Calculations on In₄GaScSb₆ [Pmm2] with r2SCAN yield a theoretical band-gap energy of 0.49 eV.
Calculations on W₃Si₅C₈ [P3m1] with sX-LDA yield a theoretical band-gap energy of 0.00 eV.
Calculations on C2HgN2O2 [C2/m] with LDA yield a theoretical band-gap energy of 2.33 eV.
With rSCAN, we obtain for AlB₅N₄P₂ [P6̄m2] a theoretical band-gap energy of 1.08 eV.
With rVV10, we obtain for SnSiCo₆Ge₄ [P6/mmm] a theoretical band-gap energy of 0.00 eV.
Calculations on elemental sulfur [P3₂21] (biaxially strained by +3% in the (112̄0) plane) with B3LYP yield a theoretical band-gap energy of 3.35 eV. Experimentally, unstrained S (Fddd) has a band gap of 2.6 eV (300 K).
Calculations on Ba₂SrWO₆ [C2/m] (biaxially strained by +2.25% in the (010) plane, cell otherwise fixed) with HSE06 yield a theoretical band-gap energy of 4.25 eV.
With PBEsol+D3, we obtain for CdMg₇S₆Se₂ [P3m1] a theoretical band-gap energy of 2.20 eV.
Calculations on Pb₂YNbO₆ [C2/m] (biaxially strained by +2.4% in the (001) plane, cell otherwise fixed) with HSE06 yield a theoretical band-gap energy of 3.21 eV.
Calculations on HgCd₂SSe₂ [Imm2] with HSE06 yield a theoretical band-gap energy of 1.03 eV.
Calculations on MoNi₃ [Pmmn] (biaxially strained by +1.6% in the (001) plane) with MS0 yield a theoretical band-gap energy of 0.00 eV.
Calculations on cobalt zirconium hexafluoride [I4/m] with r2SCAN yield a theoretical band-gap energy of 1.23 eV.
With r2SCAN, we obtain for Y₃ZnGa₂ [I4/mmm] (ordered, space group I4/mmm, 56% unlike pairs) a theoretical band-gap energy of 0.00 eV.
With HSE06, we obtain for Ga2Al2P3Sb [R3m] a theoretical band-gap energy of 0.83 eV.
Calculations on Fe3MnCo2Ni6 [Pm] with SCAN yield a theoretical band-gap energy of 0.00 eV.
With GW (G0W0 from PBE), we obtain for ordered Si₀.₅Ge₀.₅O₂ [Cmmm] a theoretical band-gap energy of 5.34 eV.